Calculated properties

DFT (r2SCAN) run on NbMo₃Co₄Si₄ (Pm) finished: ρ_calc = 7.99 g/cm3, E_hull (compound itself excluded from the hull) = 31 meV/atom, cohesive energy per atom = 5.56 eV/atom, electronic density of states at the Fermi level N(EF) = 0.46 per eV per atom
DFT (PBEsol) run on SrLaMnAlO₆ (F-43m) finished: ρ_calc = 6.25 g/cm3, E_hull (compound itself excluded from the hull) = 11 meV/atom
DFT (r2SCAN) run on Cs₂Ta₃ReO₁₂ (P4₃32) finished: ρ_calc = 6.97 g/cm3, E_hull (compound itself excluded from the hull) = -8 meV/atom, cohesive energy per atom = 6.43 eV/atom
r2SCAN+rVV10 run on NbMo₃O₁₁ (Cm) finished: ρ_calc = 4.48 g/cm3, E_hull (compound itself excluded from the hull) = 24 meV/atom, cohesive energy per atom = 6.02 eV/atom, electronic density of states at the Fermi level N(EF) = 0.17 per eV per atom
DFT (r2SCAN) run on Ta₇WSi₁₆ (I4/mmm) finished: ρ_calc = 9.15 g/cm3, E_hull (compound itself excluded from the hull) = 66 meV/atom, electronic density of states at the Fermi level N(EF) = 0.23 per eV per atom
r2SCAN+rVV10 run on C₂F₄ (P2₁/c) finished: ρ_calc = 2.39 g/cm3, E_hull (compound itself excluded from the hull) = 428 meV/atom, cohesive energy per atom = 4.40 eV/atom
DFT (r2SCAN) run on Ti3P-type Ta₃Si finished: ρ_calc = 14.12 g/cm3, E_hull (compound itself excluded from the hull) = -22 meV/atom, cohesive energy per atom = 7.62 eV/atom, electronic density of states at the Fermi level N(EF) = 0.49 per eV per atom; vs experiment: density = 14.11 g/cm³ (PTi3 type)
r2SCAN+rVV10 run on MgWN₂ (P6₃/mmc) finished: ρ_calc = 10.20 g/cm3, E_hull (compound itself excluded from the hull) = -228 meV/atom, cohesive energy per atom = 6.09 eV/atom
r2SCAN+rVV10 run on Zn₃Al₂Sn₃As₈ (I-43m) finished: ρ_calc = 5.11 g/cm3, E_hull (compound itself excluded from the hull) = 46 meV/atom, cohesive energy per atom = 3.26 eV/atom
DFT (PBEsol) run on TiTa₃Si₂ (Cmmm) finished: ρ_calc = 11.44 g/cm3, E_hull (compound itself excluded from the hull) = -4 meV/atom, electronic density of states at the Fermi level N(EF) = 0.62 per eV per atom
DFT (LDA) run on Ir₃PdSn₄ (P2₁/c) finished: ρ_calc = 12.71 g/cm3, E_hull (compound itself excluded from the hull) = 1 meV/atom, electronic density of states at the Fermi level N(EF) = 0.40 per eV per atom
r2SCAN+rVV10 run on BiGaF₈ (C2/m) finished: ρ_calc = 4.76 g/cm3, E_hull (compound itself excluded from the hull) = 27 meV/atom, cohesive energy per atom = 3.61 eV/atom
r2SCAN+rVV10 run on La₄C₃ (I-43d) finished: ρ_calc = 6.55 g/cm3, E_hull (compound itself excluded from the hull) = 145 meV/atom, cohesive energy per atom = 5.83 eV/atom
DFT (r2SCAN) run on TlHf₉TaO₂₁ (P-1) finished: ρ_calc = 9.95 g/cm3, E_hull (compound itself excluded from the hull) = 37 meV/atom, cohesive energy per atom = 7.53 eV/atom
DFT (r2SCAN) run on HfTi₅CN₅ (P3m1), no spin finished: ρ_calc = 6.94 g/cm3, cohesive energy per atom = 6.89 eV/atom, electronic density of states at the Fermi level N(EF) = 0.364 per eV per atom
DFT (r2SCAN) run on MgFe2Rh4Hg2H (I4/mmm) finished: ρ_calc = 11.02 g/cm3, E_hull (compound itself excluded from the hull) = 42 meV/atom, cohesive energy per atom = 3.83 eV/atom, electronic density of states at the Fermi level N(EF) = 0.23 per eV per atom
DFT (r2SCAN) run on Zr₂Co₅AlB₂ (P4/mbm) finished: ρ_calc = 7.60 g/cm3, E_hull (compound itself excluded from the hull) = 22 meV/atom, cohesive energy per atom = 5.60 eV/atom, electronic density of states at the Fermi level N(EF) = 0.33 per eV per atom
DFT (r2SCAN) run on Co₂Pt₃ (I4/mmm) finished: ρ_calc = 16.98 g/cm3, E_hull (compound itself excluded from the hull) = 3 meV/atom, cohesive energy per atom = 5.44 eV/atom, electronic density of states at the Fermi level N(EF) = 0.68 per eV per atom
DFT (r2SCAN) run on MnCu2P2 (P-3m1) finished: ρ_calc = 5.64 g/cm3, E_hull (compound itself excluded from the hull) = 67 meV/atom, cohesive energy per atom = 3.79 eV/atom, electronic density of states at the Fermi level N(EF) = 0.33 per eV per atom
DFT (r2SCAN) run on NiTiN₂ (I-42d) finished: ρ_calc = 4.95 g/cm3, E_hull (compound itself excluded from the hull) = 242 meV/atom, cohesive energy per atom = 5.48 eV/atom, electronic density of states at the Fermi level N(EF) = 0.32 per eV per atom
DFT (r2SCAN) run on Ca₃HgO₂(O₂)₂ (C2) finished: ρ_calc = 4.70 g/cm3, E_hull (compound itself excluded from the hull) = 16 meV/atom, cohesive energy per atom = 4.42 eV/atom
DFT (r2SCAN) run on Ru2ZnSi (Fm-3m) finished: ρ_calc = 9.65 g/cm3, E_hull (compound itself excluded from the hull) = 39 meV/atom, cohesive energy per atom = 5.05 eV/atom, electronic density of states at the Fermi level N(EF) = 0.82 per eV per atom
DFT (r2SCAN) run on Sc₃Ti₁₃C₁₄ (Pm-3m) finished: ρ_calc = 4.56 g/cm3, E_hull (compound itself excluded from the hull) = 69 meV/atom, cohesive energy per atom = 6.84 eV/atom, electronic density of states at the Fermi level N(EF) = 0.27 per eV per atom
DFT (r2SCAN) run on ordered Na₀.₂₅Li₀.₇₅F (Pm-3m) finished: ρ_calc = 2.68 g/cm3, E_hull (compound itself excluded from the hull) = 74 meV/atom, cohesive energy per atom = 4.21 eV/atom